Computed values

compound, space group, theory, remark, result
VW3CN3, P3m1, PBEsol, without LO-TO splitting, highest zone-center phonon 703 cm-1
WReS3Se, P3m1, rVV10, -, lowest optical phonon at the zone centre (negative if imaginary) 21.42 cm⁻¹